Calculated properties

At the PET-MAD-S 1.6 (machine-learned potential) level, AgAu3Se2 [R-3m] (remark: without LO-TO splitting) shows a highest zone-center phonon frequency of 148 cm-1.

According to MACE-MPA-0 (machine-learned potential), CsAuO [Cmcm] (remark: doubtful: it relaxed to a cell whose proportions differ from the given one's by over 8%; without LO-TO splitting) has a highest zone-center phonon frequency of 541 cm-1.